SiO₂(101) surface (α-cristobalite) bearing 4.9 OH/nm² as single silanols, reaction O-Hf(C5H5)(NMe2)2* + NH3 → O-Hf(NH2)(NMe2)2* + CpH (co-reactant's ligand exchange; following O-H* + HfCp(NMe2)3 → O-Hf(C5H5)(NMe2)2* + HNMe2; the grafted Hf is bonded to one O of the surface), 1.63 nm² supercell by transition-state theory on r2SCAN+rVV10 (remark: this method missed its lab check on barriers; a barrierless path may exist; a higher saddle may lie on the way; the products lie above the transition state) → log10 of the rate constant of crossing the barrier in s⁻¹ (from the adsorbed state, 300 °C) 0.7, log10 of the rate constant of crossing the barrier in s⁻¹ (from the adsorbed state, 400 °C) 2.6
Si₀.₅Ge₀.₅(001)-2×1 with H surface coverage, in-plane lattice constant fixed to that of Si (ε = −2.0%), reaction SiCl2(g) + H* → SiHCl2* (insertion in a surface bond) at a surface Si atom, 2.36 nm² supercell by transition-state theory on ωB97M-V//r2SCAN+rVV10 (remark: not checked against measurements; one random arrangement of the alloy) → log10 of the rate constant of crossing the barrier in s⁻¹ (from the adsorbed state, 800 °C) 8.2, log10 of the rate constant of crossing the barrier in s⁻¹ (from the adsorbed state, 1000 °C) 8.9
Si(111) whose top-layer Si atoms each carry one H, etch step (*Si)SiF3 + HF(g) + NH3(g) → *SiH + NH3(g) + SiF4(g) (HF breaking the last Si-Si back bond, with NH3 as the proton's relay; once the site has reacted with 2 HF), 1.15 nm² supercell by transition-state theory on r2SCAN+rVV10 (remark: this method missed its lab check on barriers) → log10 of the rate constant of crossing the barrier in s⁻¹ (from the adsorbed state, 25 °C) 3.0, log10 of the rate constant of crossing the barrier in s⁻¹ (from the adsorbed state, 250 °C) 6.1, log10 of the rate constant of crossing the barrier in s⁻¹ (from the adsorbed state, 600 °C) 7.6